LC-ωPBE-D3(BJ)/SMD//B3LYP-D4 predicts that the aqueous cleavage of the Ge-Si bond of Ge(OH)3-SiH3 (a cluster model of SiGe) by OH⁻ (3 further explicit waters, etchant at 1 mol/L, associative path) (remark: this method missed its lab check) has a G_rel of the product complex (25 °C, reference: infinitely separated reactants) of -18.9 kJ mol⁻¹.
ωB97M-V/C-PCM//B3LYP-D4 predicts that acid hydrolysis of the Si–F bond in Si(OH)F2-F by aqueous H3O⁺ (3 additional explicit water molecules, 1 M etchant, associative mechanism) (remark: this method missed its lab check; probably too high, as the hydronium must stay beside the bond) has a G_rel of the product complex (25 °C, reference: infinitely separated reactants) of 71.4 kJ mol⁻¹.